Calculated properties

Compound  Space group  Case  Functional  Remark  Result
fragmentation of adsorbed Mo(C$_{6}$H$_{6}$) into one Mo adatom and adsorbed C$_{6}$H$_{6}$ on Mo(321) already carrying 16.2 O adatoms per square nanometer  -  slab area 1.11 × 10⁻¹⁴ cm² per cell  RPBE//rev-vdW-DF2  an adsorbed state may be short-lived; the surface itself rearranges; the layer rearranges into a higher form than its reference, and a lower one may exist; a lower path may have been missed; only an estimate, as no saddle converged; the top lies below the separated reactants or products  activation barrier relative to the adsorbed reactant 1.40 eV
O-covered 4H-SiC(11$\bar{2}$0) (bare starting surface, 0.9 O nm⁻²)  -  removal of one surface atom as Si(g), periodic surface cell, 1.07 nm² in area  HSE06//r2SCAN+rVV10  not checked against measurements; a rebuilt layer, which a real surface needn't reach; an upper bound; this coverage is unstable against its neighbours, or a lower structure was missed  lowest removal energy found among the sites, with any ligands supplied by the surface 7.34 eV
unsupported 8-cation-layer Hf$_{0.5}$Zr$_{0.5}$O$_{2}$ (011) slab cleaved from the monoclinic P21/c phase  -  plane-by-plane Hf/Zr alternation, 1 × (3 O exchanged for 2 N) per surface, cell area 38 Å²  HSE06 on r2SCAN+rVV10 geometries  not checked against measurements; the k-mesh can miss a band edge  ionisation potential referenced to the higher of the two faces' vacuum levels 5.82 eV; ionisation energy on the lower-vacuum-level side 5.79 eV; χ (face with higher E$_{vac}$) 1.30 eV; electron affinity of the surface with the lower vacuum level 1.26 eV; calculated VBM–CBM gap (counting any surface states) 4.5 eV
chlorine interstitial in the subsurface region of Rh(110)  -  1.6 Cl atoms/nm², lowest-energy site 2.15–4.3 Å below the surface  BEEF-vdW on rescaled rev-vdW-DF2 geometries  the same calculation in rev-vdW-DF2 missed its lab check on pure metals; metastable, as a structure with a displaced host atom lies over 1 eV lower  absorption energy E$_{abs}$ of Cl referenced to HCl(g) − 1/2 H$_{2}$(g) (negative when exothermic) 6.11 eV; energy difference ΔE with respect to Cl at the surface adsorption site 7.33 eV
hydroxylated α-Al2O3(0001), with 15.3 bridging OH per nm²  -  Nb atom (bonded to 5 O, and to O of the surface) of intact adsorbed Nb(OEt)5, coverage 0.73 per nm²  PBEsol ΔSCF on r2SCAN+rVV10 geometries  not checked against measurements; less sure, as electrons probably drifted into a level that the hole pulls down; less sure for a transition metal in a compound  core-level Nb 3d5/2 binding-energy shift (relative to Nb bonded to 5 O in gaseous Nb(OEt)5) -0.70 eV
pristine cobalt (0001) substrate  -  C atom (bonded to N and 2 C) of intact adsorbed benzotriazole, 1.19 nm⁻² coverage  r2SCAN ΔSCF on r2SCAN+rVV10 geometries  not checked against measurements  core-level C 1s binding-energy shift (relative to C bonded to N and 2 C in gaseous benzotriazole, 1.36, 1.39 and 1.41 Å from its heavy neighbours, after adding the adsorbate-free surface's work function) -0.82 eV; initial-state part of the C 1s shift (relative to C bonded to N and 2 C in gaseous benzotriazole, 1.36, 1.39 and 1.41 Å from its heavy neighbours, after adding the adsorbate-free surface's work function) 2.09 eV; final-state (screening) part of the C 1s shift (relative to C bonded to N and 2 C in gaseous benzotriazole, 1.36, 1.39 and 1.41 Å from its heavy neighbours, after adding the adsorbate-free surface's work function) -2.91 eV
Ti(N(CH3)2)2Cl2 adsorbed on Al-terminated Al3Ti(110) precovered with 8.6 Cl per nm²  -  slab area 1.4 × 10⁻¹⁴ cm² per cell  optB88-vdW//rev-vdW-DF2  the same calculation in rev-vdW-DF2 missed its lab check on clean surfaces; the surface itself rearranges; may include a further rebuilding of the surface; the layer is metastable  adsorption energy E$_{ads}$ (negative = bound) -0.89 eV
gas-phase dissociation CrCp(CO)(NO)⁺ → CrCp(CO) + NO⁺  -  -  ωB97M-V//ωB97X-D3(BJ)  not checked against measurements; a ground state's spin is unsure; spin-contaminated  fragmentation energy at 0 K 3.95 eV
RuH$_{2}$(PF$_{3}$)$_{4}$(ads) on RuAl(100) (Al-term., 2.5 CH$_{3}$/nm² preadsorbed)  -  slab area 1.61 × 10⁻¹⁴ cm² per cell  rev-vdW-DF2  this method missed its lab check on clean surfaces; an adsorbed state may be short-lived  adsorption energy E$_{ads}$ (negative = bound) -0.79 eV
amorphous In-Ga-Zn-O (In:Ga:Zn = 1:1:2)  -  In atom (bonded to 6 O at 2.13 to 2.39 Å), non-defective cell, melt-quench realization 8  LAK on r2SCAN geometries  such values missed their lab check, which had only other elements; a learned potential made the glass  QCC C_Q for In-115 124 MHz
sphalerite (ZnS)  -  V$_\text{S}$–Cl$_\text{S}$ center, charge +1, atom: Cl with 4 Zn at 2.50 to 2.85 Å, part of the defect  DFT-r2SCAN  -  Cl Bader charge q (ground state) -0.66 e
AlI$_{3}$* dissociation to AlI$_{2}$* and I* on the Al/Sc-terminated Al$_{3}$Sc(111) surface at a preadsorbed N(CH$_{3}$)$_{2}$ coverage of 4.3 nm⁻²  -  slab area 1.16 × 10⁻¹⁴ cm² per cell  harmonic transition-state theory on optB88-vdW//rev-vdW-DF2  the same calculation in rev-vdW-DF2 missed its lab check on clean surfaces' barriers; the layer rearranges into a higher form than its reference, and a lower one may exist; any barrier to entering the layer is left out; may be too fast, as any rise to the separated fragments isn't counted  log10 of the reactive sticking probability at 300 °C, assuming no blocking by the layer -2.0
aqueous cleavage of the Si-O bond of SiH2(SiH3)-OH (a cluster model of silicon) by acid hydrolysis with H3O⁺  -  microsolvated by 3 extra waters, 1 mol/L etchant, associative route  r2SCAN-D4/SMD//B3LYP-D4  this method missed its lab check; probably too high, as the hydronium must stay beside the bond  Gibbs free energy barrier at 25 °C (largest rise from the reactants or any preceding minimum) 49.6 kJ mol⁻¹; log10 k (Eyring, per bond, k in s⁻¹, 25 °C, 1 M etchant) 4.1
wurtzite GaN  -  Sc$_\text{Ga}$–S$_\text{N}$ center, charge +1, C3v symmetry, atom: the defect's S, with 3 Ga and 1 Sc as neighbours  DFT-r2SCAN  -  Einstein frequency along the stiffest axis (all other atoms fixed) 368 cm^-1; Einstein wavenumber along the intermediate principal axis (all other atoms fixed) 366 cm^-1; lowest principal Einstein frequency of the atom with the rest of the lattice held fixed 356 cm^-1
WC  P$\bar{6}$m2, no. 187  beryllium diffusing by the vacancy mechanism, on the C sublattice, in a pair with one C vacancy  DFT-r2SCAN  -  Bader charge on Be in the most stable configuration 1.36 e; magnetic moment of Be in the lowest-energy state 0 Bohr magnetons; defect relaxation volume in the ground state 2.8 Å^3; closest Be-W contact in the lowest-energy structure 2.23 Å; closest Be-C contact in the lowest-energy structure 2.83 Å
amorphous HfO2 with 6.7 OH per nm²  -  Cl atom (bonded to Hf of the surface) of reacted GeCl4 (split into Cl3Ge (on O) and Cl (on Hf)), coverage 0.84 per nm²  r2SCAN ΔSCF on r2SCAN+rVV10 geometries  not checked against measurements; one small patch, and a learned potential made the glass; other products may be lower  Cl 2p3/2 BE shift (reference: Cl attached to Ge in GeCl$_{4}$ vapor) -3.76 eV; Cl 2p3/2 CLS in the initial-state approximation, relative to Cl bonded to Ge in isolated GeCl$_{4}$ molecules -2.66 eV; final-state term of ΔBE(Cl 2p3/2) vs. gas-phase GeCl$_{4}$ (reference Cl bonded to Ge) -1.10 eV
ScAl  Pm-3m  Si migration by the vacancy mechanism, starting from Si on Sc's site and a vacancy of Sc, whose lowest pair has Si moved to Al's site  DFT-r2SCAN  not checked against measurements; may not be converged with the cell's size; the host rearranges differently round the pair and the lone vacancy  impurity–vacancy binding energy (positive if attractive) 0.49 eV
Si–Si bond rupture on H₂O attack in aqueous medium (silicon represented by the cluster SiH$_{2}$(SiH$_{3}$)–SiH$_{3}$)  -  2 additional explicit water molecules, pure water, direct pathway without an adduct  DLPNO-CCSD(T)/CBS//B3LYP-D4 plus ωB97M-V/SMD solvation  this method missed its lab check  ΔG$_{RC}$ relative to isolated reactants (T = 25 °C) 26.7 kJ mol⁻¹; Gibbs energy of the transition state relative to the separated reactants (Si-O forming, Si-Si breaking and H transfer, 25 °C) 168.1 kJ mol⁻¹; free energy of the product complex with respect to the isolated reactants at 25 °C -36.0 kJ mol⁻¹
the reaction AlH(CH3)2* → Al(CH3)2* + H* on Al/Ni-terminated NiAl(110) precovered with 1.2 iPr-dad per nm²  -  1.64 nm² cell, iPr-dad: 1,4-diisopropyl-1,4-diazabutadiene  RPBE//rev-vdW-DF2  -  activation barrier relative to the adsorbed reactant 0.12 eV; reverse activation barrier from the separately adsorbed products 0.18 eV; transition-state energy relative to the gas-phase reactant -0.63 eV
H interstitial in an amorphous In-Ge mixed oxide (In:Ge = 5:1 by moles of metal)  -  charge state q = -1, hydroxyl with r(O–In) = 2.15, 2.19, 2.28 Å and r(H···O) = 1.62 Å to the next O  DFT-r2SCAN  a learned potential made the glass; this method's wavenumbers just missed their lab check  harmonic vibrational frequency of the O-H stretch 2874 cm^-1; d(O–H) 1.006 Å; Bader charge of the hydrogen atom 0.62 e
bare Ti(0001)  -  O atom (bonded to 3 Ti of the surface; one of 2 alike) of reacted RuO4 (split into ORu (on Ti) and 3 × O (on Ti)), coverage 0.84 per nm²  r2SCAN+rVV10  other products may be lower  min. O-Ti bond length (to surface) 1.91 Å; max. O-Ti bond length (adsorbate-substrate) 1.93 Å; perpendicular height above the outermost heavy atom of the adsorbate-free substrate 1.1 Å
4H-SiC (P63mc) with Mg on 1.56% of the C sites (7.6×10²⁰ cm⁻³)  -  periodic array of neutral dopants, site beside 4 Si (hexagonal), at the undoped r2SCAN lattice, site symmetry m, no spin-orbit coupling  DFT-r2SCAN  not checked against measurements; another form is close in energy, and other methods may prefer it  calculated mean energy of the second-lowest minority-spin in-gap impurity band relative to the VBM 2.28 eV; calculated bottom of the second-lowest minority-spin impurity band in the gap above the valence band edge 2.20 eV; calculated upper edge of the second-lowest minority-spin in-gap impurity band relative to the VBM 2.33 eV; filling fraction of the second-lowest in-gap impurity band in the minority-spin channel 0.0 %; Mg weight of the second-lowest minority-spin in-gap impurity band 7 %; proportion of the second-lowest in-gap impurity band localised on the neighbours of Mg (minority spin) 40 %
gaseous NbC9H27N4Si, the monomer of Nb2(C3H9NSi)2(NMe2)6 (C3H9NSi has SMILES C[Si](C)(C)[N-2])  -  from a hypothetical P$\bar{1}$ polymorph, 6 formula units per primitive cell, isotypic with the Ta analogue  rev-vdW-DF2  -  dipole moment 2.04 D
(101)-oriented α-cristobalite SiO$_{2}$ with a single-silanol surface concentration of 4.9 × 10¹⁴ cm⁻²  -  C atom (in C4H12NO3Si; bonded to 3 H and C; one of 2 alike) of the adsorbed product of the step O-SiH2(NEt2)* + O3 → O-SiH(NEt2)(OOOH)* (earlier: SiH2(NEt2)2 binds at O-H and loses NEt2 as HNEt2), 0.61 nm⁻² coverage  r2SCAN+rVV10  the product may have lower forms  C-H bond distance 1.09 Å; C–C bond length 1.52 Å; perpendicular height above the outermost heavy atom of the adsorbate-free substrate 1.6 Å